DFT results

Crystal; Case; Theory; Remark; Ionisation energy (from the bulk band edge, polarization's positive face) [eV]; Ionisation energy (from the bulk band edge, polarization's negative face) [eV]
unsupported (001) nanosheet comprising 6 cationic layers of orthorhombic Pca21-Hf₀.₅Zr₀.₅O₂; polar axis c, Hf and Zr in alternate planes, with 1 × (F⁻ added on the positive face and H⁺ added on the negative face) per 26 Å² cell; HSE06 on r2SCAN+rVV10 geometries; "this method missed its lab check; sensitive to the arrangement of H; the k-mesh can miss a band edge"; 7.49; 7.43
a free-standing (101) film of 5 cation layers cut from polar orthorhombic (Pca21) HfO2; polar axis c, bare; one-shot HSE06 on r2SCAN+rVV10 orbitals and geometries; "this method missed its lab check; it may have no barrier to the lower form; only metastable; the k-mesh can miss a band edge"; 6.94; 8.14
unsupported (111) nanosheet comprising 3 cationic layers of orthorhombic Pca21-ZrO₂; polar axis c, with 4 H2O taken up on each face per 46 Å² cell; HSE06 on r2SCAN+rVV10 geometries; "this method missed its lab check; some molecules are loosely bound and turn easily; sensitive to the arrangement of H; the k-mesh can miss a band edge"; 6.28; 6.87